{"compound": "regular Si-Si bond with 2 added H atoms near the Si4O5N2/Si(001) interface", "system": "d_int = 0.1 Å (in a-Si4O5N2, from interface #2)", "method": "TASK", "remark": "one site in one model; a metastable level in HSE06; the passivant doesn't stay bonded at the defect; the defect moves or rebonds away from this site; includes a wider rearrangement of the stack; the same calculation in HSE06 missed its lab check", "transition level above valence band of Si (+2/+1) [eV]": 0.21}
{"compound": "near-interface Si vacancy in SiO2/Si(111)", "system": "4.0 Å into the Si from interface 1, at a site bonded to 4 Si", "method": "HSE06", "remark": "one site in one model; one charge is only metastable; a nearby site is lower; a lower state of another sort isn't counted; this method missed its lab check", "transition level above valence band of Si (+2/+1) [eV]": -0.32, "transition level below conduction band of Si (+2/+1) [eV]": 1.45, "transition level above valence band of amorphous SiO2 (+2/+1) [eV]": 3.18, "transition level below conduction band of amorphous SiO2 (+2/+1) [eV]": 4.30, "transition level above valence band of Si (+1/0) [eV]": -0.16, "transition level below conduction band of Si (+1/0) [eV]": 1.29}